Calculated properties

According to SevenNet-l3i5 (machine-learned potential), SnGe3Si2N8 [Pm, #6] (biaxially strained by +1.2% in the (001) plane) has a strain energy of 2.918 meV per atom and a mean in-plane stress σ_∥ (positive = tensile) of 3.042 GPa.
At the PBE+U level, Cd2Cr3O8 [P-1, #2] shows a formation enthalpy of -1.84 eV atom⁻¹.